Cu(CF3C(O)CC(CF3)O)(vtms) adsorbed on Al/Cu-terminated θ-CuAl2(101), vtms: vinyltrimethylsilane, SiC5H12
functional: rev-vdW-DF2
remark: a bond is so stretched that an adsorbate may be little more than its pieces
nearest-neighbor distance from adsorbate Cu to surface Cu: 2.39 Å
closest Cu(ads)–Al(surf) contact: 2.68 Å
closest O(ads)–Al(surf) contact: 1.82 Å
closest C(ads)–Cu(surf) contact: 2.16 Å
closest C(ads)–Al(surf) contact: 2.21 Å
longest copper-carbon bond length in the adsorbate: 2.24 Å